First-principles data

cubic Li3AlN2 (#224) was studied in HSE, where its calculated smallest direct band-gap energy Eg,dir equals 3.52 eV. When Li3AlN2 (cubic, Ia-3) is measured, the band gap is 4.4 eV.
orthorhombic CsLiMg2Bi2 (#25) was studied in HSEsol, where its calculated smallest direct band-gap energy Eg,dir equals 0.51 eV, its calculated density equals 5.35 g/cc and its energy above the convex hull of competing phases equals 41 meV/atom.